Calculated properties

Crystal  Space group  Case  Functional  Remark  Result
In2SnS  I-42d  at 300 K  r2SCAN+rVV10  -  cubic-to-harmonic force ratio in percent at classical thermal displacements 21; 100 × τ_4ph⁻¹/τ_total⁻¹ for heat-carrying modes 22; percent of lattice heat conduction due to interband phonon tunneling 2
half-Heusler TiIrSb  F-43m  -  r2SCAN + spin-orbit coupling  The undoped crystal's own electrons and holes change the coefficient by 10 μV/K or more up to 10¹⁹ per cm³ at 900 K, and the second set's often at heavier doping and lower temperature too. Those values hang on the gap, and on giving electrons and holes the same relaxation time. HSE06 gives these bands a gap of 1.59 eV  electrical conductivity per relaxation time σ/τ of the undoped material at 600 K 0.0011 ×10¹⁸ per Ω m s; electrical conductivity per relaxation time σ/τ of the undoped material at 900 K 0.044 ×10¹⁸ per Ω m s
boron nitride  P-6m2  free carriers (electrons)  r2SCAN + spin-orbit coupling  -  highest power factor normalised by the relaxation time at 300 K 38 ×10¹⁰ W/(m K² s); highest power factor normalised by the relaxation time at 600 K 110 ×10¹⁰ W/(m K² s); highest power factor normalised by the relaxation time at 900 K 160 ×10¹⁰ W/(m K² s)
SrZnB2O5  C2  -  DFT-r2SCAN  -  maximum Pockels coefficient r_max 2.25 pm/V; largest EO figure of merit n³r 11.1 pm/V; maximum electro-optic figure of merit n³r/ε (ε along the field) 1.28 pm/V
CuNi2IrO6  R3  at 300 K  r2SCAN+U  -  50% quantile of the κL-weighted phonon frequency distribution 69 1/cm; 90% quantile of the κL-weighted phonon frequency distribution 136 1/cm
CdSnAsP  Cc  -  r2SCAN and r2SCAN+rVV10  -  optical permittivity ε_opt 12.3; lattice contribution to the static dielectric constant 2.71; refractive index 3.51; birefringence Δn 0.092; reflectance R (hν < Eg) 0.309; electronic part of the polarisability (αel) 20.0 Å³ per formula unit
ZnAl2TeSe3  P1  -  r2SCAN+rVV10 and r2SCAN  signs depend on the cell's orientation  piezoelectric constant e21 -0.01 C m⁻²; piezoelectric constant e22 -0.01 C m⁻²; piezoelectric constant e23 -0.01 C m⁻²; piezoelectric constant e24 0.00 C m⁻²; piezoelectric constant e25 0.09 C m⁻²; piezoelectric constant e26 0.00 C m⁻²
BaGa2H2  P-3m1  -  r2SCAN + spin-orbit coupling  The undoped crystal's own electrons and holes change the coefficient by 10 μV/K or more up to 10²⁰ per cm³ at 300 K, up to 10²⁰ at 600 K and up to 10²⁰ at 900 K, and the second set's often at heavier doping and lower temperature too. Those values, of which some even have their sign reversed, hang on the overlap, and on giving electrons and holes the same relaxation time. r2SCAN can close a real gap. HSE06 gives these bands no gap  undoped electrical conductivity over relaxation time along the a axis at 300 K 32 ×10¹⁸ per Ω m s; undoped electrical conductivity over relaxation time along the a axis at 600 K 35 ×10¹⁸ per Ω m s; undoped electrical conductivity over relaxation time along the a axis at 900 K 39 ×10¹⁸ per Ω m s; undoped conductivity σ along lattice vector c divided by scattering time τ at 300 K 20 ×10¹⁸ per Ω m s; undoped conductivity σ along lattice vector c divided by scattering time τ at 600 K 22 ×10¹⁸ per Ω m s; undoped conductivity σ along lattice vector c divided by scattering time τ at 900 K 25 ×10¹⁸ per Ω m s